HSE06 predicts that Nb3TeI4Cl3 [P3m1] has a calculated bandgap of 1.6 eV.